Simulation summary

When an Au-on-Hf substitution (Au_Hf) in ordered Hf0.5Zr0.5O2 [Pc, #7] (polar orthorhombic phase, Hf and Zr in alternate (001) planes, charge 0, spin 1/2, about C1 symmetry, nucleus: Zr with 7 O at 2.02 to 2.26 Å, 2.13 Å from the atom with the most spin) is calculated with HSE06 (remark: not checked against measurements), the ⁹¹Zr nuclear quadrupole coupling constant (NQCC) is -31.2 MHz and the EFG asymmetry parameter η is 0.78.
We ran HSE06 on a Zr-on-Hf substitution next to a Ta-on-Hf substitution (Zr_Hf–Ta_Hf) in monoclinic hafnium(IV) oxide [P21/c, #14] (charge 0, spin 1/2, about C1 symmetry, nucleus: Zr with 7 O at 2.04 to 2.28 Å, part of the defect, 3.4 Å from the atom with the most spin) (remark: not checked against measurements) and found that its ⁹¹Zr nuclear quadrupole coupling constant (NQCC) is -20.3 MHz and its EFG asymmetry parameter η is 0.32.
We ran PBEsol on HSE06 geometries on Ge on Zr's site next to Hf on Zr's site in monoclinic ZrO2 [P21/c] (charge +1, spin 1/2, about C1 symmetry, nucleus: Zr with 7 O at 2.03 to 2.22 Å, 2.22 Å from the atom with the most spin) and found that its ⁹¹Zr nuclear quadrupole coupling constant (NQCC) is -36.5 MHz and its integrated spin magnetization in the atom's Voronoi volume is -0.009 electrons.
We ran HSE06 on the O vacancy next to an Y-on-Zr substitution (V_O–Y_Zr) in zircon-type ZrSiO4 (charge 0, spin 1/2, about Cs symmetry, nucleus: Zr with 8 O at 2.11 to 2.28 Å, 3.66 Å from the atom with the most spin) (remark: this charge is never the stable one) and found that its ⁹¹Zr nuclear quadrupole coupling constant (NQCC) is 22.9 MHz, its EFG asymmetry parameter η is 0.56, its integrated spin magnetization in the atom's Voronoi volume is 0.011 electrons, its l = 0 projected spin population in the atom's PAW sphere is 0.003 electrons, its PAW-sphere p spin population of the atom is 0.001 electrons and its Nd↑ − Nd↓ in the atom's PAW sphere is 0.007 electrons.